| crystal | space group | case | method | remark | result |
|---|---|---|---|---|---|
| monoclinic HfO2 | P2_1/c | Nb_Hf-Si_Hf, charge -1, spin 1, about C1 symmetry, nucleus: Hf with 7 O at 2.04 to 2.27 Å, 3.3 Å from the atom with the most spin | DD-PBE0 on HSE06 geometries | - | net unpaired spin inside the atomic Voronoi polyhedron 0.004 electrons |
| Si | - | Au_Si-S_Si, charge +1, spin 1, about C3v symmetry, nucleus: Si with 4 Si at 2.33 to 2.36 Å, 3.81 Å from the atom with the most spin, mean of 3 alike | HSE06 | the ground state is unsure | net unpaired spin inside the atomic Voronoi polyhedron 0.006 electrons; Ns↑ − Ns↓ in the atom's PAW sphere -0.001 electrons; p-orbital spin population in the atom's PAW sphere -0.001 electrons; d-projected spin magnetization within the atom's PAW sphere 0.002 electrons |